Calculated properties

rhombohedral potassium aluminum fluoride K<sub>3</sub>AlF<sub>6</sub> (R-3) | GW (G₀W₀@PBE) | calculated direct band gap 10.46 eV
monoclinic AsSb (P2<sub>1</sub>/m) | r2SCAN+rVV10 | formation energy from the elements 0.08 eV per atom
orthorhombic barium magnesium fluoride BaMgF<sub>4</sub> (Cmcm) | DFT-PBEsol (remark: doubtful: two programs disagree under PBEsol) | orientationally averaged effective hole mass (harmonic average) 4.411 m_e
Cd2Ga2Sn3 (P-1) | DFT-r2SCAN | electronic density of states near the Fermi level (within about 0.2 eV) 0.372 states/eV per atom